## hexagonal CuPtHf in P-62m
DFT-r2SCAN results
cell volume per atom: 16.4 Å3/atom

## perovskite LuNdO3
DFT-PBE results
cell volume per atom: 14.6 Å3/atom

## tetragonal PtPdSi in I-4m2
DFT-PBE results
formation energy from the elements: -0.69 eV per atom

## hexagonal Hf5Si3 in P6_3/mcm, compare: mixture
PBE against the same mixture results
energy above the competing phase assemblage with the Perdew-Burke-Ernzerhof functional: 35 meV/atom